{"compound": "Co(CH3O3S)(H2O)5⁺ (aq)", "system": "octahedral, quartet, ligand bound by 1 sulfuryl O; ligand, in any protonation state: methanesulfonate", "method": "ωB97M-V/SMD//B3LYP-D4 with no outer waters", "IAO net charge q(Co) [e]": 1.43, "intrinsic atomic orbital charge on the methanesulfonate ligand [e]": -0.78, "⟨q_IAO⟩ of the H₂O ligands [e]": 0.07, "maximum hydrogen IAO charge [e]": 0.436, "Co spin population": 2.80}
{"compound": "[Co(NH3)4(H2O)2]2+ cation in aqueous media", "system": "quartet state, octahedral geometry", "method": "ωB97M-V/SMD//B3LYP-D4 with no outer waters", "IAO net charge q(Co) [e]": 1.38, "mean IAO charge per ammine ligand [e]": 0.12, "⟨q_IAO⟩ of the H₂O ligands [e]": 0.07, "maximum hydrogen IAO charge [e]": 0.428, "Co spin population": 2.77}
{"compound": "[Co(C2O4)2(H2O)2]2− in water", "system": "octahedral, quartet, ligand bound by 4 carboxyl O; ligand, in any protonation state: oxalate", "method": "ωB97M-V/SMD//B3LYP-D4 with no outer waters", "IAO net charge q(Co) [e]": 1.40, "mean intrinsic atomic orbital charge per oxalate ligand [e]": -1.78, "⟨q_IAO⟩ of the H₂O ligands [e]": 0.08, "maximum hydrogen IAO charge [e]": 0.430, "Co spin population": 2.78}
{"compound": "[Co(OH)3(H2O)]⁻(aq)", "system": "distorted tetrahedral, quartet", "method": "ωB97M-V/SMD//B3LYP-D4 with no outer waters", "IAO net charge q(Co) [e]": 1.34, "IAO charge per coordinated OH group (avg.) [e]": -0.80, "sum of IAO atomic charges over the coordinated water molecule [e]": 0.07, "maximum hydrogen IAO charge [e]": 0.429, "Co spin population": 2.73}
{"compound": "Co(NO3)(H2O)5⁺ (aq)", "system": "octahedral, quartet, ligand bound by 1 O; ligand, in any protonation state: nitrate", "method": "ωB97M-V/SMD//B3LYP-D4 with no outer waters", "IAO net charge q(Co) [e]": 1.43, "IAO charge on the NO3 ligand [e]": -0.84, "⟨q_IAO⟩ of the H₂O ligands [e]": 0.08, "maximum hydrogen IAO charge [e]": 0.436, "Co spin population": 2.80}
{"compound": "Co(HSO4)(H2O)5⁺ (aq)", "system": "octahedral, quartet, ligand bound by 1 sulfuryl O, protonated at sulfuryl O; ligand, in any protonation state: sulfate", "method": "ωB97M-V/SMD//B3LYP-D4 with no outer waters", "IAO net charge q(Co) [e]": 1.44, "intrinsic atomic orbital charge on the hydrogen sulfate ligand [e]": -0.9, "⟨q_IAO⟩ of the H₂O ligands [e]": 0.09, "maximum hydrogen IAO charge [e]": 0.442, "Co spin population": 2.80}
{"compound": "[Co(NH3)5(H2O)]³⁺ complex in water", "system": "singlet with an octahedral ligand arrangement", "method": "ωB97M-V/SMD//B3LYP-D4 with no outer waters", "IAO net charge q(Co) [e]": 1.34, "mean IAO charge per ammine ligand [e]": 0.30, "sum of IAO atomic charges over the coordinated water molecule [e]": 0.18, "maximum hydrogen IAO charge [e]": 0.448}
{"compound": "aqueous [CoCl2(OH)(H2O)3]", "system": "octahedral, singlet", "method": "ωB97M-V/SMD//B3LYP-D4 with no outer waters", "remark": "a closed shell was kept, though an open one is lower", "IAO net charge q(Co) [e]": 1.32, "mean q_IAO per Cl ligand [e]": -0.60, "⟨q_IAO⟩ of the H₂O ligands [e]": 0.15, "OH ligand charge (IAO) [e]": -0.57, "maximum hydrogen IAO charge [e]": 0.440}